Computed values

crystal & symmetry & system & functional & remark & result \\
\hline
Pd2PTe2 & P63/mmc & - & r²SCAN+rVV10 & - & Te 5p orbital occupancy per atom 4.1; centre of gravity of the occupied Te 5p states with respect to the Fermi energy -3.61 eV \\
VAgAl2 & P4/mmm & - & DFT-r2SCAN & - & absorption cross section per unit volume of a small sphere in water from 400 to 700 nm 12 μm²/μm³; absorption cross section per unit volume of a small sphere in water from 700 to 1350 nm 5.2 μm²/μm³ \\
ScHf5N4 & C2/m & - & DFT-r2SCAN & metallic, and in good metals electrons carry most of the heat & bulk modulus divided by modulus of rigidity 1.71; longitudinal acoustic velocity 5.50 km/s; transverse wave speed c_T 3.16 km/s; average elastic wave velocity v_m 3.51 km/s; characteristic Debye temperature Θ 435 K; lower limit of lattice thermal conductivity 1.1 W m-1 K-1 \\
CoIrPd & Pmmn & - & DFT-r2SCAN & - & total DOS at the Fermi energy calculated with SOC 0.97 per eV per atom \\
Zr2PtSi2 & C2/m & - & DFT-r2SCAN & - & absorption cross section per unit volume of a small sphere in water from 400 to 700 nm 13 μm²/μm³; absorption cross section per unit volume of a small sphere in water from 700 to 1350 nm 4.9 μm²/μm³ \\
Er2Au & Pnma & - & DFT-r2SCAN & - & plasma frequency ω_p 2.48 eV; rms band velocity at the Fermi level 2.71 ×10⁵ m/s; ρ_0 × λ 24.2 ×10⁻¹⁶ Ω m²; ω_p,min 2.24 eV; maximum Drude plasma frequency 2.67 eV; product of bulk resistivity and mean free path (ρ_0λ) along the optimal axis 22.2 ×10⁻¹⁶ Ω m² \\
Ca2Fe2Ni15 & R-3m & - & DFT-r2SCAN & - & EFG V_zz (Ca) 1.69 ×10²¹ V/m²; asymmetry parameter of the electric field gradient at Ca 0.00; Ca quadrupolar coupling constant C_Q (absolute value) 1.67 MHz; frequency of the uppermost Ca NQR line 0.358 MHz; EFG V_zz (Fe) -0.97 ×10²¹ V/m²; asymmetry parameter of the electric field gradient at Fe 0.00 \\
TiPdSb & Pnma & 121Sb Mössbauer spectrum & DFT-r2SCAN & - & isomeric shift of Sb referred to InSb 2.49 mm/s; Sb quadrupole coupling constant -3.53 mm/s; EFG V_zz (Sb) 8.05 ×10²¹ V/m²; asymmetry parameter of the electric field gradient at Sb 0.39 \\
TlCuSbBr6 & C2 & - & r²SCAN+rVV10 & - & hole eff. mass (8° from [10−1]) 1.1 m0; hole effective mass along [010] 4.9 m0; hole eff. mass (12° from [101]) 6.1 m0 \\
KHCO2 & Cmcm & - & r²SCAN shifted to the HSE06 gap & - & refractive index at 589 nm for light polarized along a 1.64; refractive index at 589 nm for light polarized along b 1.49; index of refraction for c-polarized light (589 nm) 1.41 \\
BaPdZnSb2 & P4/nmm & - & r²SCAN+rVV10 & - & bulk modulus B 67 GPa \\
TiPt5Sb & P4/mmm & - & DFT-r2SCAN & - & shortest Pt–Sb distance 2.73 Å; smallest platinum–platinum separation d_min 2.75 Å; shortest Ti–Pt distance 2.75 Å \\
La2TiPd9 & P4/mmm & - & DFT-r2SCAN & - & La 5d orbital occupancy per atom 2.2; centre of gravity of the occupied La 5d states with respect to the Fermi energy -3.06 eV; La 4f orbital occupancy per atom 0.3; centre of gravity of the occupied La 4f states with respect to the Fermi energy -2.62 eV; Ti 3d orbital occupancy per atom 2.6; centre of gravity of the occupied Ti 3d states with respect to the Fermi energy -2.65 eV \\
ordered ZrNiCuIn0.5Al0.5 & P-4m2 & - & DFT-r2SCAN & - & EFG V_zz (Ni) 0.91 ×10²¹ V/m²; asymmetry parameter of the electric field gradient at Ni 0.73; Ni quadrupolar coupling constant C_Q (absolute value) 3.58 MHz; frequency of the uppermost Ni NQR line 1.94 MHz; EFG V_zz (Cu) 1.13 ×10²¹ V/m²; asymmetry parameter of the electric field gradient at Cu 0.56 \\
ordered Cs0.5Na0.5MgAs & P4mm & - & r²SCAN+rVV10 & - & conduction-band effective mass 0.19 m0 \\
Cs3CuHg2F9 & C2/m & - & DFT-r2SCAN & - & hole effective mass along [010] 0.95 m0; hole eff. mass (19° from [10−1]) 1.6 m0 \\
Sr2CuUS5 & Cmc21 & - & DFT-r2SCAN & - & hole effective mass along [100] 1.0 m0; effective mass of holes in the c direction 1.1 m0 \\
PdCu2Au3In3 & P-62m & - & DFT-r2SCAN & - & In 5s orbital occupancy per atom 1.2; centre of gravity of the occupied In 5s states with respect to the Fermi energy -6.44 eV; In 5p orbital occupancy per atom 2.4; centre of gravity of the occupied In 5p states with respect to the Fermi energy -4.05 eV \\
Mg2Cu2Zn & C2/c & - & DFT-r2SCAN & metallic, and in good metals electrons carry most of the heat & bulk modulus divided by modulus of rigidity 2.27; longitudinal acoustic velocity 4.81 km/s; transverse wave speed c_T 2.53 km/s; average elastic wave velocity v_m 2.83 km/s; characteristic Debye temperature Θ 337 K; lower limit of lattice thermal conductivity 0.88 W m-1 K-1 \\
SrCoPdAs2 & I-4m2 & - & DFT-r2SCAN & - & bulk modulus B 68 GPa \\
MgZrZnIn & Pmmm & - & DFT-r2SCAN & - & In 5p orbital occupancy per atom 2.9; centre of gravity of the occupied In 5p states with respect to the Fermi energy -2.63 eV \\
TaO(AsO4) & Pnma & - & DFT-r2SCAN & - & mean net atomic charge of Ta from Bader analysis 3.14 e; mean net atomic charge of As from Bader analysis 2.99 e; mean net atomic charge of O from Bader analysis -1.23 e \\
Ta5Ru6Al & Immm & - & DFT-r2SCAN & - & Ta 5d orbital occupancy per atom 3.8; centre of gravity of the occupied Ta 5d states with respect to the Fermi energy -3.42 eV; Ru 4d orbital occupancy per atom 7.3; centre of gravity of the occupied Ru 4d states with respect to the Fermi energy -3.32 eV; Al 3p orbital occupancy per atom 2.3; centre of gravity of the occupied Al 3p states with respect to the Fermi energy -4.00 eV \\
InCmBr6 & C2 & - & r²SCAN+rVV10 & - & electron m* at 10° relative to [101] 0.66 m0; conduction-band effective mass along b 0.81 m0; electron m* at 12° relative to [10−1] 1.6 m0 \\